compound  system  theory  remark  result
Nb(CH₃)Cl_ads → Nb(CH₃)_ads + Cl_ads on silicon-terminated NbSi₂(101̄2)  -  rev-vdW-DF2  this method missed its lab check  forward barrier E_a,fwd, referenced to the adsorbed reactant 0.77 eV
ZrO₂:La (Pca2₁, 12.5% cation-site substitution, 3.12% of O sites vacant for charge balance)  coherently strained (111) film, 0% biaxial, disorder represented by one Zr₂₈La₄O₆₂ quasirandom cell, single ferroelectric domain, 1-axis long, 3-axis parallel to the fluorite-referenced polarization  PBEsol  not checked against measurements; the polar phase is strongly distorted  effective thin-film piezoelectric coefficient d33,f (substrate-clamped, along the surface normal) 0.26 pm/V
amorphous SiO₂ surface bearing 4.1 OH groups per nm²  reaction Mo(cht)(CO)3 → Mo(cht)(CO)2* + CO (Mo(cht)(CO)3 = tricarbonyl(cycloheptatriene)molybdenum) at a full inhibitor layer of (dimethylamino)trimethylsilane (bound by SiMe3(NMe2) + H* → SiC3H9* + C2H7N; 2.8 per nm²), 1.45 nm² surface unit cell  ωB97M-V//r2SCAN+rVV10  not checked against measurements; a spectator ligand has slipped on or left its metal; one patch of a glass that a learned potential made; the slab has a lower form  ΔE, separated reactants → adsorbed products 1.76 eV
loss of one O atom from adsorbed CH₂CHCHCH₂O to the Rh(111) surface, leaving CH₂CHCHCH₂* and O*  -  RPBE//rev-vdW-DF2  not checked against measurements  energy change of the surface reaction, each species adsorbed on its own -0.62 eV